Computed values

Task: estimate the SevenNet-l3i5 (machine-learned potential) result for HfLa$_{2}$Sn$_{2}$ in #71.
Answer: G$_{H}$ 24.31 GPa, Hill Young's modulus E$_{H}$ 63.47 GPa, ν (Hill average) 0.306, isotropic aggregate V$_{P}$ 3.394 km s⁻¹, polycrystalline transverse sound velocity 1.795 km s⁻¹ and Debye temperature from elastic constants 191.1 K

Q: What does MACE-MPA-0 (machine-learned potential) give for O$_{3}$PbV in #11 (remark: doubtful: it relaxed to a cell whose proportions differ from the given one's by over 8%)?
A: The G$_{H}$ is 25.48 GPa, the Hill Young's modulus E$_{H}$ is 62.23 GPa, the ν (Hill average) is 0.221, the isotropic aggregate V$_{P}$ is 3.408 km s⁻¹, the polycrystalline transverse sound velocity is 2.039 km s⁻¹ and the Debye temperature from elastic constants is 263.4 K.

Q: What does EAM (force field) give for AlCoCu in #216?
A: The G$_{H}$ is 4.52 GPa, the Hill Young's modulus E$_{H}$ is 13.38 GPa, the elastic stiffness c11 is 126.8 GPa, the elastic stiffness c12 is 106.6 GPa, the elastic stiffness c44 is 2.45 GPa and the ν (Hill average) is 0.480.

Q: What does SevenNet-0 (machine-learned potential) give for Co$_{3}$Ni$_{4}$Pd in #12?
A: The G$_{H}$ is 63.34 GPa, the Hill Young's modulus E$_{H}$ is 172.6 GPa, the ν (Hill average) is 0.363, the isotropic aggregate V$_{P}$ is 5.598 km s⁻¹, the polycrystalline transverse sound velocity is 2.599 km s⁻¹ and the Debye temperature from elastic constants is 386.4 K.

Task: estimate the rev-vdW-DF2 result for ordered Ga$_{0.5}$Sc$_{0.5}$N in #164.
Answer: G$_{H}$ 69.87 GPa, Hill Young's modulus E$_{H}$ 184.1 GPa, elastic stiffness c11 228.3 GPa, elastic stiffness c12 153.7 GPa and elastic stiffness c13 120.8 GPa

Task: estimate the MEAM (force field) result for Ni$_{5}$Ti in #194.
Answer: G$_{H}$ 65.29 GPa, Hill Young's modulus E$_{H}$ 172.8 GPa, E − E(Cmmm) 21.98 meV atom⁻¹, ν (Hill average) 0.323, isotropic aggregate V$_{P}$ 5.646 km s⁻¹ and polycrystalline transverse sound velocity 2.886 km s⁻¹

Task: estimate the PET-OMat-S (machine-learned potential) result for Al$_{4}$CoLa$_{2}$Ru$_{3}$ in #115 (on the lattice of La2Ru3CoGa4).
Answer: G$_{H}$ 28.86 GPa, Hill Young's modulus E$_{H}$ 78.91 GPa, elastic stiffness c11 140.0 GPa, elastic stiffness c12 100.7 GPa, elastic stiffness c13 69.71 GPa and elastic stiffness c33 134.3 GPa

Task: estimate the MACE-MPA-0+D3(BJ) (machine-learned potential) result for AgAlGa$_{4}$Se$_{8}$ in #111.
Answer: G$_{H}$ 18.72 GPa, Hill Young's modulus E$_{H}$ 48.72 GPa, elastic stiffness c11 60.21 GPa, elastic stiffness c12 39.55 GPa, elastic stiffness c13 30.58 GPa and elastic stiffness c33 50.17 GPa

Q: What does DFT-PBEsol give for GeLiRhTi in #216 (on the lattice of LiHfRhGe)?
A: The G$_{H}$ is 57.71 GPa, the Hill Young's modulus E$_{H}$ is 145.3 GPa, the elastic stiffness c11 is 142.6 GPa, the elastic stiffness c12 is 79.30 GPa and the elastic stiffness c44 is 86.21 GPa.

Task: estimate the MACE-MPA-0 (machine-learned potential) result for BaCuAs in I41md.
Answer: G$_{H}$ 29.16 GPa, Hill Young's modulus E$_{H}$ 71.93 GPa, elastic stiffness c11 77.57 GPa, elastic stiffness c12 25.42 GPa, elastic stiffness c13 24.79 GPa and elastic stiffness c33 102.4 GPa

Q: What does PET-OMat-S (machine-learned potential) give for Li2MgHgN2 in R3m?
A: The G$_{H}$ is 48.40 GPa, the Hill Young's modulus E$_{H}$ is 121.7 GPa, the elastic stiffness c11 is 143.1 GPa, the elastic stiffness c12 is 38.26 GPa, the elastic stiffness c13 is 68.27 GPa and the elastic stiffness c33 is 117.1 GPa.

Task: estimate the EAM (force field) result for Fe3Co3Ni4 in P3m1.
Answer: G$_{H}$ 52.79 GPa, Hill Young's modulus E$_{H}$ 141.6 GPa, elastic stiffness c11 236.6 GPa, elastic stiffness c12 148.2 GPa, elastic stiffness c13 75.31 GPa and elastic stiffness c33 269.5 GPa

Q: What does PET-OMat-S (machine-learned potential) give for Cu$_{3}$Mg$_{2}$Pd in #166?
A: The G$_{H}$ is 38.91 GPa, the Hill Young's modulus E$_{H}$ is 103.2 GPa, the elastic stiffness c11 is 157.8 GPa, the elastic stiffness c12 is 68.62 GPa, the elastic stiffness c13 is 69.18 GPa and the elastic stiffness c33 is 158.4 GPa.

Task: estimate the DFT-PBEsol result for Cu$_{3}$PS$_{4}$ in #121.
Answer: G$_{H}$ 36.46 GPa, Hill Young's modulus E$_{H}$ 96.81 GPa, elastic stiffness c11 125.3 GPa, elastic stiffness c12 75.98 GPa and elastic stiffness c13 79.19 GPa

Q: What does MACE-MPA-0 (machine-learned potential) give for Co$_{4}$GaNi$_{3}$ in #123?
A: The G$_{H}$ is 85.03 GPa, the Hill Young's modulus E$_{H}$ is 221.9 GPa, the elastic stiffness c11 is 276.0 GPa, the elastic stiffness c12 is 172.3 GPa, the elastic stiffness c13 is 149.1 GPa and the elastic stiffness c33 is 227.9 GPa.

Task: estimate the SevenNet-0 (machine-learned potential) result for F$_{2}$HK in #194.
Answer: G$_{H}$ 4.41 GPa, Hill Young's modulus E$_{H}$ 12.26 GPa, elastic stiffness c11 22.87 GPa, elastic stiffness c12 12.12 GPa, elastic stiffness c13 16.69 GPa and elastic stiffness c33 43.14 GPa

Task: estimate the PET-OMAD-S (machine-learned potential) result for BaHgSiSr in #216.
Answer: G$_{H}$ 20.84 GPa, Hill Young's modulus E$_{H}$ 51.98 GPa, elastic stiffness c11 60.81 GPa, elastic stiffness c12 20.92 GPa, elastic stiffness c44 21.46 GPa and ν (Hill average) 0.247

Q: What does PET-MAD-S 1.6 (machine-learned potential) give for C$_{2}$Ge$_{3}$Hg in #156?
A: The G$_{H}$ is 41.57 GPa, the Hill Young's modulus E$_{H}$ is 109.6 GPa, the elastic stiffness c11 is 138.6 GPa, the elastic stiffness c12 is 66.43 GPa, the elastic stiffness c13 is 73.74 GPa and the elastic stiffness c33 is 223.8 GPa.

Task: estimate the DFT-PBEsol result for ordered Cd$_{0.6}$Hg$_{0.4}$S in #44.
Answer: G$_{H}$ 16.85 GPa, Hill Young's modulus E$_{H}$ 46.28 GPa, ν (Hill average) 0.373, isotropic aggregate V$_{P}$ 3.746 km s⁻¹ and polycrystalline transverse sound velocity 1.683 km s⁻¹

Task: estimate the PET-OMAD-S (machine-learned potential) result for AlCu$_{2}$Rh in #25.
Answer: G$_{H}$ 65.02 GPa, Hill Young's modulus E$_{H}$ 171.7 GPa, ν (Hill average) 0.320, isotropic aggregate V$_{P}$ 5.407 km s⁻¹, polycrystalline transverse sound velocity 2.782 km s⁻¹ and Debye temperature from elastic constants 397.6 K

Task: estimate the AM05 result for vacancy-ordered double perovskite Rb2SnCl6 in Fm-3m.
Answer: G$_{H}$ 5.04 GPa, Hill Young's modulus E$_{H}$ 12.80 GPa, elastic stiffness c11 14.43 GPa, elastic stiffness c12 6.75 GPa and elastic stiffness c44 6.04 GPa

Task: estimate the SevenNet-l3i5 (machine-learned potential) result for CoGeRh$_{2}$ in #139.
Answer: G$_{H}$ 53.01 GPa, Hill Young's modulus E$_{H}$ 147.2 GPa, elastic stiffness c11 270.1 GPa, elastic stiffness c12 171.2 GPa, elastic stiffness c13 211.1 GPa and elastic stiffness c33 254.2 GPa

Q: What does DFT (LDA) give for AlMgTe$_{4}$Tl in #82?
A: The G$_{H}$ is 15.54 GPa, the Hill Young's modulus E$_{H}$ is 40.34 GPa, the elastic stiffness c11 is 45.83 GPa, the elastic stiffness c12 is 29.74 GPa, the elastic stiffness c13 is 25.73 GPa and the elastic stiffness c33 is 46.06 GPa.

Q: What does MACE-MPA-0 (machine-learned potential) give for NbIrSi in Pnma?
A: The G$_{H}$ is 116.2 GPa, the Hill Young's modulus E$_{H}$ is 302.2 GPa, the ν (Hill average) is 0.301, the isotropic aggregate V$_{P}$ is 5.937 km s⁻¹, the polycrystalline transverse sound velocity is 3.169 km s⁻¹ and the Debye temperature from elastic constants is 427.5 K.